First-principles data

PET-MAD-S 1.6 (machine-learned potential) run on Ta2W3Ti2 (space group R-3m) finished: single-crystal elastic constant C44 = 32.55 GPa, ν (Hill average) = 0.388, polycrystalline longitudinal sound velocity = 4.004 km s⁻¹, aggregate shear-wave velocity V_S = 1.711 km s⁻¹, Debye temperature from elastic constants = 225.7 K
DFT (r2SCAN) run on W2RuCu (space group Cmmm), on the lattice of W2RuPt finished: mean NN distance = 2.757 Å, mean distance d_avg of the 12 nearest atoms from the Cu site = 2.766 Å
hybrid DFT (HSE06) run on SrPdCu4 (space group P-6m2) finished: calculated VBM–CBM gap = 0.00 eV
DFT (r2SCAN) run on Fe2Co (space group P-3m1), +1.5% biaxial strain in the (0001) plane finished: V/N = 11.7 A^3/atom
DFT (PBEsol) run on NaK2OCl (space group P4/mbm) finished: crystallographic density D_x = 2.131 g cm⁻³, mean NN distance = 2.579 Å, cell length a = 7.359 Å, cell length c = 4.392 Å, mean distance d_avg of the 2 nearest atoms from the Na site = 2.196 Å
DFT (PBEsol) run on Cs2KIrBr6 (space group Fm-3m) finished: ν (Hill average) = 0.307, polycrystalline longitudinal sound velocity = 2.447 km s⁻¹, aggregate shear-wave velocity V_S = 1.291 km s⁻¹, Debye temperature from elastic constants = 132.7 K
PET-OMat-S (machine-learned potential) run on As3Se2 (space group R-3m) finished: frequency of the lowest Γ-point optical mode (negative values denote imaginary frequencies) = 43.56 1/cm
hybrid DFT (HSE06) run on Os3As2 (space group P-3m1) finished: electronic density of states near the Fermi level (within about 0.2 eV) = 0.463 states/eV per atom, shear modulus (VRH average) = 76.65 GPa, polycrystalline Young's modulus (Hill) = 208.8 GPa, single-crystal elastic constant C11 = 388.8 GPa, single-crystal elastic constant C12 = 255.8 GPa, single-crystal elastic constant C13 = 183.6 GPa
hybrid DFT (HSE06) run on La2GaZn2Ge (space group P-6m2) finished: calculated VBM–CBM gap = 0.00 eV
hybrid DFT (HSE06) run on ZnZr3 (space group Cmcm), on the lattice of MgZr3 finished: electronic density of states near the Fermi level (within about 0.2 eV) = 1.052 states/eV per atom
r2SCAN+rVV10 run on Si3Te4 (space group R-3m), on the lattice of Ge3Te4 (remark: doubtful) finished: electronic density of states near the Fermi level (within about 0.2 eV) = 0.459 states/eV per atom
B3LYP run on SrPb4Se5 (space group Immm), on the lattice of SrSn4Se5 finished: calculated VBM–CBM gap = 1.72 eV
HSE06+BSE run on MgPbTi2O6 (space group Pmm2) finished: E_B of the lowest-lying direct exciton = 0.654 eV, spectral position of the lowest-energy bright exciton = 3.894 eV, n at 589 nm including e–h interaction = 2.291
DFT (r2SCAN) run on YRuAl2 (space group Cmcm) finished: calculated VBM–CBM gap = 0.00 eV
r2SCAN+D3(BJ)-ATM run on PdF4 (space group Fdd2), +2.4% biaxial strain in the (001) plane (remark: without LO-TO splitting) finished: maximum zone-center phonon frequency (no LO-TO splitting) = 667 1/cm
DFT (LDA) run on InB5P6 (space group R3) finished: calculated direct band gap = 1.546 eV